Within DFT-r2SCAN, Mn₆IrGa (#225) (remark: the magnetic order is undecided) is found to have a net magnetic moment μ of 0.80 μ_B/atom.